First-principles data

compound & case & theory & remark & result \\
\hline
ordered ferroelectric Hf$_{0.5}$Zr$_{0.5}$O$_{2}$ & iron interstitial migration, +3 charge state, unpaired electrons: 1 & RPA+ on HSE06's orbitals & If the spin changes on the way, to 3 unpaired electrons, the barrier in r2SCAN in the smaller cell could be as low as 2.37 eV; If the spin changes on the way, to 5 unpaired electrons, the barrier in r2SCAN could be as low as 2.23 eV; If the spin changes on the way, to 5 unpaired electrons, the barrier in HSE06 could be as low as 2.06 eV; In earlier runs, with structures that HSE06 relaxed itself, its barrier was 3.26 eV, so r2SCAN's may not suit this or the later methods; this method missed its lab check & [1 0 0] migration barrier 3.41 eV \\
wurtzite BeO & hydrogen interstitial migration, +1 charge state & RPA+ on HSE06's orbitals & this method missed its lab check & E$_{mig}$ (within the (0 0 1) plane) 0.77 eV \\